- MgNi$_4$P$_2$ (P4$_2$/mnm): r2SCAN ΔH$_f$ -0.57 eV/atom
- TiW$_2$Cu (P4/nmm): r2SCAN ΔH$_f$ -0.11 eV/atom